Simulation summary

Hf6NiSb2 (P-62m) by RPBE → E_ads(H) from RPBE -1.108 eV
Sc3SiTe2 (C2/m) by RPBE → E_ads(H) from RPBE 0.11 eV, E_ads(O) from RPBE -1.28 eV, DFT-RPBE ΔΔE_ads(H − O) 1.39 eV
BiPdS (100) surface (P213) by RPBE → E_ads(H) from RPBE 0.17 eV, *OOH adsorption energy ΔE from RPBE 3.964 eV, difference in adsorption energy (H minus OOH) calculated with the RPBE functional -3.79 eV
LiCuP (C2/m), (001) surface, slab: large by RPBE → E_ads(H) from RPBE -0.22 eV
Fe3Ge (Pm-3m), (111) surface by RPBE → E_ads(H) from RPBE -0.72 eV, *OH adsorption energy ΔE from RPBE -0.33 eV, difference in adsorption energy (H minus OH) calculated with the RPBE functional -0.40 eV
TaPd (001) surface (P4/nmm) by RPBE → E_ads(H) from RPBE -0.11 eV, *CO adsorption energy ΔE from RPBE -0.66 eV, difference in adsorption energy (H minus CO) calculated with the RPBE functional 0.55 eV
MnIr5 (P2/m), (001) surface by RPBE → E_ads(H) from RPBE -0.23 eV, *CO adsorption energy ΔE from RPBE -1.653 eV, difference in adsorption energy (H minus CO) calculated with the RPBE functional 1.42 eV
Ca2Co2Br (P63/mmc), (0001) surface by RPBE → E_ads(H) from RPBE -0.24 eV, E_ads(S) from RPBE -1.326 eV, DFT-RPBE ΔΔE_ads(H − S) 1.08 eV